At the a mean-field microkinetic model on RPBE//rev-vdW-DF2 (worse than guessing on published processes) level, the Co(tmeda)Cl2/purge/Si3H8/purge thermal ALD process for CoSi2 on CoSi2(111) (Si termination) (doses: 10 Pa for 2 s then 100 Pa for 10 s, with 5 s purges, tmeda: tetramethylethylenediamine) (remark: this model missed its lab check; growth from the precursor alone may be false; the precursor already loosens a ligand as it lands; the model has no sink for the precursor's carbon, so any that stays limits growth; some by-products' volatility is assumed; saturation is unsure, as dense layers rebuild the surface; no growth of CoSi2; that may be false, as this functional puts deposition too far uphill; not yet steady) shows a net Co growth per cycle (400 °C) of 0.00 atoms/nm² and a net Si growth per cycle (400 °C) of 0.026 atoms/nm².
At the a mean-field microkinetic model on r2SCAN+rVV10//rev-vdW-DF2 (worse than guessing on published processes) level, CoSi-on-CoSi(100) thermal ALD (Co/Si-terminated surface) with Co(iPr-dad)2 in the first half-cycle and SiH3CH3 in the second (doses: 10 Pa for 2 s then 100 Pa for 10 s, with 5 s purges, iPr-dad: 1,4-diisopropyl-1,4-diazabutadiene) (remark: this model missed its lab check; growth from the precursor alone may be false; the model has no sink for the precursor's carbon, so any that stays limits growth; the slab's lower magnetic state isn't used; no growth of CoSi, with solid C favoured; that may be false, as this functional puts deposition too far uphill) shows a net Co growth per cycle (400 °C) of 0.00 atoms/nm² and a net Si growth per cycle (400 °C) of 0.00 atoms/nm².